r2SCAN meta-GGA run on Y₆AlSi₂ in Immm, #71 finished: 44 component of the elastic stiffness tensor in Voigt notation = 50.1 GPa, 55 component of the elastic stiffness tensor in Voigt notation = 45.2 GPa, 66 component of the elastic stiffness tensor in Voigt notation = 46.3 GPa